Simulation summary

harmonic transition-state theory on r2SCAN+rVV10//rev-vdW-DF2 run on the reaction CH3CH* + O* → CH2CH* + OH* on Mo(111) (remark: the same calculation in rev-vdW-DF2 missed its lab check on barriers) finished: log10 of the forward rate constant in s⁻¹ at 200 °C, per site at unit coverages = 3.2, log10 of the forward rate constant in s⁻¹ at 300 °C, per site at unit coverages = 4.7, log10 of the forward rate constant in s⁻¹ at 400 °C, per site at unit coverages = 5.8, base-10 logarithm of the per-site reverse rate constant in s⁻¹ at 300 °C and unit coverages = 6.1
harmonic transition-state theory on r2SCAN+rVV10//rev-vdW-DF2 run on CCH2CHC* dissociation to CCHCHC* + H* at the (211) surface of rhodium (remark: the same calculation in rev-vdW-DF2 missed its lab check on barriers; the slab's lower magnetic state isn't used) finished: log₁₀ of the forward rate constant k_f (s⁻¹) at 200 °C = 8.1, log₁₀ of the forward rate constant k_f (s⁻¹) at 300 °C = 9.0, log₁₀ of the forward rate constant k_f (s⁻¹) at 400 °C = 9.6, base-10 logarithm of the per-site reverse rate constant in s⁻¹ at 300 °C and unit coverages = 4.2
harmonic transition-state theory on RPBE//rev-vdW-DF2 run on H* transfer to an acac ligand of Ni(acac)2* giving Ni(acac)* + Hacac* on Ni(111), Hacac: acetylacetone (enol), acac: acetylacetonate (remark: close to its periodic image, so may depend on the cell's size; the saddle is only one stage's, and another may be higher; DFT didn't follow the whole path) finished: log10 of the forward rate constant in s⁻¹ at 200 °C, per site at unit coverages = 7.3, log10 of the forward rate constant in s⁻¹ at 300 °C, per site at unit coverages = 8.6, log10 of the forward rate constant in s⁻¹ at 400 °C, per site at unit coverages = 9.5, base-10 logarithm of the per-site reverse rate constant in s⁻¹ at 300 °C and unit coverages = 2.3
harmonic transition-state theory on rev-vdW-DF2 run on reaction of Al(CH3CH(CH2)CH3)3Cl* with Rh(PF3)2* to give Al(CH3CH(CH2)CH3)2Cl* and Rh(CH3CH(CH2)CH3)(PF3)2* on the Al/Rh-terminated (110) surface of RhAl (remark: this method missed its lab check on barriers) finished: log10 of the forward rate constant in s⁻¹ at 200 °C, per site at unit coverages = 0.6, log10 of the forward rate constant in s⁻¹ at 300 °C, per site at unit coverages = 2.7, log10 of the forward rate constant in s⁻¹ at 400 °C, per site at unit coverages = 4.2
harmonic transition-state theory on optB88-vdW//rev-vdW-DF2 run on adsorbed Al(CH3)3Cl + adsorbed Cu → adsorbed Al(CH3)2Cl + adsorbed Cu(CH3) on Al-terminated θ-CuAl2(001) (remark: the same calculation in rev-vdW-DF2 missed its lab check on barriers; the surface itself rearranges; the saddle is only one stage's, and another may be higher; DFT didn't follow the whole path) finished: log10 of the forward rate constant in s⁻¹ at 200 °C, per site at unit coverages = 9.5, log10 of the forward rate constant in s⁻¹ at 300 °C, per site at unit coverages = 10.1, log10 of the forward rate constant in s⁻¹ at 400 °C, per site at unit coverages = 10.6
harmonic transition-state theory on optB88-vdW//rev-vdW-DF2 run on splitting of CHCHCHCCH* into CHCHCH* and CHC* on the NiSi2(111) surface with silicon as the outermost layer (remark: the same calculation in rev-vdW-DF2 missed its lab check on barriers) finished: log₁₀ of the forward rate constant k_f (s⁻¹) at 200 °C = 1.5, log₁₀ of the forward rate constant k_f (s⁻¹) at 300 °C = 3.7, log₁₀ of the forward rate constant k_f (s⁻¹) at 400 °C = 5.2, base-10 logarithm of the per-site reverse rate constant in s⁻¹ at 300 °C and unit coverages = 8.8
harmonic transition-state theory on r2SCAN+rVV10//rev-vdW-DF2 run on the reaction Ni(dmap)* → Ni(CH3N(CH3)CH2C(CH3)O)* + H* on Al/Ni-terminated NiAl(110), dmap: 1-dimethylamino-2-propoxide (remark: the same calculation in rev-vdW-DF2 missed its lab check on barriers; the barrier may be too low, as DFT didn't follow the whole path) finished: log₁₀ of the forward rate constant k_f (s⁻¹) at 200 °C = 3.1, log₁₀ of the forward rate constant k_f (s⁻¹) at 300 °C = 4.8, log₁₀ of the forward rate constant k_f (s⁻¹) at 400 °C = 6.1, base-10 logarithm of the per-site reverse rate constant in s⁻¹ at 300 °C and unit coverages = 9.1
harmonic transition-state theory on optB88-vdW//rev-vdW-DF2 run on decomposition AlHI* → AlH* + I* over Al-terminated γ-TiAl(110) (remark: the same calculation in rev-vdW-DF2 missed its lab check on barriers) finished: log₁₀ of the forward rate constant k_f (s⁻¹) at 200 °C = 11.4, log₁₀ of the forward rate constant k_f (s⁻¹) at 300 °C = 11.7, log₁₀ of the forward rate constant k_f (s⁻¹) at 400 °C = 11.9, base-10 logarithm of the per-site reverse rate constant in s⁻¹ at 300 °C and unit coverages = 11.7
harmonic transition-state theory on optB88-vdW//rev-vdW-DF2 run on the reaction cyclo[C(CH2CH3)(O)CCHCHCH]* + O* → cyclo[C(CH2CH3)(O)CCCHCH]* + OH* on Ru(10-15) (remark: the same calculation in rev-vdW-DF2 missed its lab check on barriers) finished: log10 of the forward rate constant in s⁻¹ at 200 °C, per site at unit coverages = -2.8, log10 of the forward rate constant in s⁻¹ at 300 °C, per site at unit coverages = 0.0, log10 of the forward rate constant in s⁻¹ at 400 °C, per site at unit coverages = 2.0, base-10 logarithm of the per-site reverse rate constant in s⁻¹ at 300 °C and unit coverages = 1.2
harmonic transition-state theory on r2SCAN+rVV10//rev-vdW-DF2 run on the reaction H2* + F* → HF* + H* on W(110) (remark: the same calculation in rev-vdW-DF2 missed its lab check on barriers) finished: log10 of the forward rate constant in s⁻¹ at 200 °C, per site at unit coverages = 2.8, log10 of the forward rate constant in s⁻¹ at 300 °C, per site at unit coverages = 4.4, log10 of the forward rate constant in s⁻¹ at 400 °C, per site at unit coverages = 5.6, base-10 logarithm of the per-site reverse rate constant in s⁻¹ at 300 °C and unit coverages = 9.5
harmonic transition-state theory on r2SCAN+rVV10//rev-vdW-DF2 run on the reaction Ir(acac)2* → Ir(CH3C(O)CC(CH3)O)(acac)* + H* on Ir(111), acac: acetylacetonate (remark: the same calculation in rev-vdW-DF2 missed its lab check on barriers) finished: log₁₀ of the forward rate constant k_f (s⁻¹) at 200 °C = 8.3, log₁₀ of the forward rate constant k_f (s⁻¹) at 300 °C = 8.9, log₁₀ of the forward rate constant k_f (s⁻¹) at 400 °C = 9.4, base-10 logarithm of the per-site reverse rate constant in s⁻¹ at 300 °C and unit coverages = 0.8
harmonic transition-state theory on optB88-vdW//rev-vdW-DF2 run on NH2* → NH* + H* on the Si/Ti-terminated C54-TiSi2(131) surface (lattice parameters a < b < c) (remark: the same calculation in rev-vdW-DF2 missed its lab check on barriers) finished: log₁₀ of the forward rate constant k_f (s⁻¹) at 200 °C = 2.7, log₁₀ of the forward rate constant k_f (s⁻¹) at 300 °C = 4.5, log₁₀ of the forward rate constant k_f (s⁻¹) at 400 °C = 5.8, base-10 logarithm of the per-site reverse rate constant in s⁻¹ at 300 °C and unit coverages = -0.2
harmonic transition-state theory on optB88-vdW//rev-vdW-DF2 run on Si2H6* → SiH3SiH2* + H* on the Si-terminated Mo3Si(110) surface (remark: the same calculation in rev-vdW-DF2 missed its lab check on barriers; an adsorbate has partly split; the barrier may be too low, as DFT didn't follow the whole path) finished: log₁₀ of the forward rate constant k_f (s⁻¹) at 200 °C = 11.7, log₁₀ of the forward rate constant k_f (s⁻¹) at 300 °C = 12.1, log₁₀ of the forward rate constant k_f (s⁻¹) at 400 °C = 12.5, base-10 logarithm of the per-site reverse rate constant in s⁻¹ at 300 °C and unit coverages = 9.9
harmonic transition-state theory on rev-vdW-DF2 run on reaction Hf(Cp)* → Hf(cyclo[CCHCHCHCH])* + H* on Si-terminated HfSi(210) (axes b < c < a) (remark: this method missed its lab check on barriers) finished: log₁₀ of the forward rate constant k_f (s⁻¹) at 200 °C = 3.8, log₁₀ of the forward rate constant k_f (s⁻¹) at 300 °C = 5.4, log₁₀ of the forward rate constant k_f (s⁻¹) at 400 °C = 6.4, base-10 logarithm of the per-site reverse rate constant in s⁻¹ at 300 °C and unit coverages = 7.6
harmonic transition-state theory on RPBE//rev-vdW-DF2 run on Mo(NH)Br* dissociation to MoBr* + NH* on β-Mo2N(001) (Mo/N termination) (remark: the surface itself rearranges; a much lower path may exist) finished: log₁₀ of the forward rate constant k_f (s⁻¹) at 200 °C = -1.0, log₁₀ of the forward rate constant k_f (s⁻¹) at 300 °C = 1.4, log₁₀ of the forward rate constant k_f (s⁻¹) at 400 °C = 3.1, base-10 logarithm of the per-site reverse rate constant in s⁻¹ at 300 °C and unit coverages = 5.2
harmonic transition-state theory on rev-vdW-DF2 run on step in which adsorbed N2H4 and adsorbed Cl react to give adsorbed NH2NH and adsorbed HCl on Cu(111) (remark: this method missed its lab check on barriers; a lower minimum lies just before the saddle) finished: log10 of the forward rate constant in s⁻¹ at 200 °C, per site at unit coverages = 1.1, log10 of the forward rate constant in s⁻¹ at 300 °C, per site at unit coverages = 2.9, log10 of the forward rate constant in s⁻¹ at 400 °C, per site at unit coverages = 4.2
harmonic transition-state theory on RPBE//rev-vdW-DF2 run on the reaction AlH2* → AlH* + H* on Al-terminated Al3Ta(110) (remark: the saddle has no imaginary mode on a rigid slab) finished: log₁₀ of the forward rate constant k_f (s⁻¹) at 200 °C = 6.9, log₁₀ of the forward rate constant k_f (s⁻¹) at 300 °C = 8.0, log₁₀ of the forward rate constant k_f (s⁻¹) at 400 °C = 8.8
harmonic transition-state theory on RPBE//rev-vdW-DF2 run on cleavage of hydrogen from surface-bound CH3O, with HCHO and H both staying adsorbed, on tetragonal WSi2(112) terminated by silicon finished: log₁₀ of the forward rate constant k_f (s⁻¹) at 200 °C = -5.7, log₁₀ of the forward rate constant k_f (s⁻¹) at 300 °C = -2.6, log₁₀ of the forward rate constant k_f (s⁻¹) at 400 °C = -0.3, base-10 logarithm of the per-site reverse rate constant in s⁻¹ at 300 °C and unit coverages = 1.5
harmonic transition-state theory on r2SCAN+rVV10//rev-vdW-DF2 run on elementary step *MoOCl2 → *MoCl2 + *O on tetragonal-phase MoSi2(110) with mixed Mo/Si termination (remark: the same calculation in rev-vdW-DF2 missed its lab check on barriers) finished: log₁₀ of the forward rate constant k_f (s⁻¹) at 200 °C = 5.5, log₁₀ of the forward rate constant k_f (s⁻¹) at 300 °C = 6.9, log₁₀ of the forward rate constant k_f (s⁻¹) at 400 °C = 7.8, base-10 logarithm of the per-site reverse rate constant in s⁻¹ at 300 °C and unit coverages = 5.6
harmonic transition-state theory on RPBE//rev-vdW-DF2 run on conversion of IrH(PF3)4* + H* into Ir(PF3)4* + H2* on the Si-terminated IrSi(011) slab (bulk cell with b < a < c) finished: log10 of the forward rate constant in s⁻¹ at 200 °C, per site at unit coverages = 3.4, log10 of the forward rate constant in s⁻¹ at 300 °C, per site at unit coverages = 5.1, log10 of the forward rate constant in s⁻¹ at 400 °C, per site at unit coverages = 6.3, base-10 logarithm of the per-site reverse rate constant in s⁻¹ at 300 °C and unit coverages = 8.2
harmonic transition-state theory on RPBE//rev-vdW-DF2 run on the reaction Al(C2H5)F2* → Al(C2H5)F* + F* on Al-terminated Al3Ti(110) finished: log₁₀ of the forward rate constant k_f (s⁻¹) at 200 °C = 7.8, log₁₀ of the forward rate constant k_f (s⁻¹) at 300 °C = 8.7, log₁₀ of the forward rate constant k_f (s⁻¹) at 400 °C = 9.4, base-10 logarithm of the per-site reverse rate constant in s⁻¹ at 300 °C and unit coverages = 11.8, reactive sticking coefficient at 300 °C (log10) = -0.2
harmonic transition-state theory on r2SCAN+rVV10//rev-vdW-DF2 run on dissociation of SiH2OCH(CH2N(CH3)2)(CH3)* into SiHOCH(CH2N(CH3)2)(CH3)* and H* on Ni/Si-terminated NiSi(111) (remark: the same calculation in rev-vdW-DF2 missed its lab check on barriers; the barrier may be too low, as DFT didn't follow the whole path) finished: log₁₀ of the forward rate constant k_f (s⁻¹) at 200 °C = 11.3, log₁₀ of the forward rate constant k_f (s⁻¹) at 300 °C = 11.7, log₁₀ of the forward rate constant k_f (s⁻¹) at 400 °C = 11.9
harmonic transition-state theory on RPBE//rev-vdW-DF2 run on loss of one I atom from adsorbed AlCl2I to the Al/Sc-terminated Al3Sc(111) surface, leaving AlCl2* and I* finished: log₁₀ of the forward rate constant k_f (s⁻¹) at 200 °C = 11.5, log₁₀ of the forward rate constant k_f (s⁻¹) at 300 °C = 11.7, log₁₀ of the forward rate constant k_f (s⁻¹) at 400 °C = 11.8, base-10 logarithm of the per-site reverse rate constant in s⁻¹ at 300 °C and unit coverages = 9.9, reactive sticking coefficient at 300 °C (log10) = 0.0
harmonic transition-state theory on RPBE//rev-vdW-DF2 run on the reaction H2O* → OH* + H* on Co/Si-terminated CoSi2(110) finished: log₁₀ of the forward rate constant k_f (s⁻¹) at 200 °C = 5.5, log₁₀ of the forward rate constant k_f (s⁻¹) at 300 °C = 6.6, log₁₀ of the forward rate constant k_f (s⁻¹) at 400 °C = 7.3, base-10 logarithm of the per-site reverse rate constant in s⁻¹ at 300 °C and unit coverages = 2.1, reactive sticking coefficient at 300 °C (log10) = -7.0